Simulation summary

Within r2SCAN+rVV10, Fm3̄m LiBr(100)/P4̄3m Cu₃VSe₄(100) is found to have a shortest interatomic distance across the interface of 2.49 Å. Within r2SCAN+rVV10, I4₁/amd ZrSiO₄(100)/P3̄m1 Pd₃P₂S₈(0001) is found to have a W_sep of 0.156 J/m2, a shortest interatomic distance across the interface of 2.83 Å and a potential step due to the interface dipole of 1.07 eV. Within r2SCAN+rVV10, P4₂/mnm CrO₂(100)/I4/mmm In(001) is found to have a W_sep of 1.91 J/m2, a shortest interatomic distance across the interface of 2.11 Å and a ΔΦ (film relative to the substrate) of 2.34 eV. Within r2SCAN meta-GGA, the ZrC/BAs(001) interface is found to have an interface energy of 0.781 J/m2. Within r2SCAN+rVV10 with HSE06 band edges, F-43m InP(110) on Immm Sr2PdO3(001) is found to have a band offset VBM(film) − VBM(substrate) of 0.693 eV and a band offset CBM(film) − CBM(substrate) of 0.0447 eV. the junction between In₀.₃₁₂₅Ga₀.₆₈₇₅As₀.₃₁₂₅Sb₀.₆₈₇₅ and Al₀.₇₅Ga₀.₂₅Sb, (001) orientation, at the in-plane lattice constant of GaSb was studied in HSE06+SOC, where its band offset VBM(first layer) − VBM(second layer) equals 0.219 eV and its calculated band gap of the second layer equals 1.35 eV. Within r2SCAN+rVV10 with HSE06 band edges, the Fm3̄m MgO(100)/Pnnm OsSb₂(101) interface is found to have a band offset VBM(film) − VBM(substrate) of -3.15 eV and a band offset CBM(film) − CBM(substrate) of 2.65 eV. bixbyite-structured In₂O₃(110) covered by Ir(001) was studied in r2SCAN+rVV10 with HSE06 band edges, where its n-type barrier height equals -0.0885 eV. Within r2SCAN+rVV10 with HSE06 band edges, monolayer PtSe2 on Pt(110) (remark: this method failed a lab check: a barrier's change between two contacts, against spectra) is found to have an n-type barrier height of 1.11 eV and a p-type barrier height of 0.634 eV. the Fm3̄m MgS(100)/4H SiC(112̄0) interface was studied in r2SCAN+rVV10 with HSE06 band edges, where its band offset VBM(film) − VBM(substrate) equals -1.50 eV and its band offset CBM(film) − CBM(substrate) equals -0.810 eV. Within r2SCAN+rVV10 with HSE06 band edges, Fm-3m HfN(100) on P63mc MgTe(10-10) (remark: this method failed a lab check: a barrier's change between two metals on one substrate) is found to have an n-type barrier height of 0.813 eV and a p-type barrier height of 2.30 eV. P4/nmm BiOCl(001) on P-3m1 Sm2O2S(01-11) was studied in r2SCAN+rVV10 with HSE06 band edges (remark: 4f levels left out), where its band offset VBM(film) − VBM(substrate) equals -2.52 eV and its band offset CBM(film) − CBM(substrate) equals -3.09 eV.